Computed values

Crystal  System  Theory  Remark  Transition-state energy (relative to the separated reactants) [eV]  Activation barrier (from the adsorbed state) [eV]
amorphous SiO2 with 4.1 OH per nm²  reaction O-[C8H11O2Si]* + HfCp(NMe2)3 → O-Hf(C5H5)(NMe2)2* + [C8H11O2Si]NMe2 (HfCp(NMe2)3 = (cyclopentadienyl)tris(dimethylamido)hafnium) at a full inhibitor layer of trimethoxy(phenyl)silane (bound by SiPh(OMe)3 + H* → SiC8H11O2* + CH4O; 2.1 per nm²), less one molecule per cell,, 1.45 nm² cell  HSE06-D3(BJ)//r2SCAN+rVV10  not checked against measurements; an unconfirmed saddle; one patch of a glass that a learned potential made; the reference layer relaxed to a lower form; the slab has a lower form  0.83  2.04